At the rev-vdW-DF2//r2SCAN+rVV10 level, the reaction O-H* + MoOCl4 → O-MoOCl3* + HCl at a full inhibitor layer of butylphosphonic acid (bound by BuPO3H2 + OH* → PC4H10O3* + H2O; 3.4 per nm²), less one molecule per cell, on amorphous SiO2 surface bearing 4.1 OH groups per nm² (1.45 nm² of surface per supercell) (remark: not checked against measurements; one patch of a glass that a learned potential made; the slab has a lower form) shows a transition-state energy (relative to the separated reactants) of 0.96 eV, an activation barrier (from the adsorbed state) of 2.18 eV, a shift of the transition-state energy by the inhibitor (inhibited less uninhibited surface, each at its best site) of 1.24 eV, a reaction energy (from the separated reactants to the adsorbed products) of 0.10 eV and a reaction energy (from the separated reactants to the separated products) of 0.22 eV.